First-principles data

Calculations on cubic MnGe (space group P213, cubic) (under 10 GPa) with DFT (PBEsol) yield a volume of 11.9 Å³ per atom.
Calculations on tetragonal Ca2IrNiO6 (space group I4/m, tetragonal) with SevenNet-0 (machine-learned potential) yield a lowest optical phonon at the zone centre (negative if imaginary) of -131.2 cm⁻¹.